Computed values

orthorhombic GeSiO4 (Pmn21), (001) biaxial strain, ε∥ = +2.4%, ε⊥ = 0
functional: PBE
harmonic average of the effective mass of holes over crystal directions: 1.411 m_e

B-Nb2O5, +1.6% uniaxial strain parallel to [010]
functional: PBE
harmonic average of the effective mass of holes over crystal directions: 2.744 m_e

CdI2-type HfSe2, (0001) biaxial strain, ε∥ = +1%, ε⊥ = 0
functional: vdW-DF2
harmonic average of the effective mass of holes over crystal directions: 0.641 m_e
strain energy per atom: 2.171 meV per atom
mean biaxial stress (tension positive): 1.228 GPa

trigonal Ag4ClI3 (P3m1), under uniaxial strain of +2% in the [11-20] direction, other dimensions fixed
functional: PBE+D3(BJ)
harmonic average of the effective mass of holes over crystal directions: 0.659 m_e
strain energy per atom: 1.035 meV per atom
uniaxial normal stress (compression negative): 0.606 GPa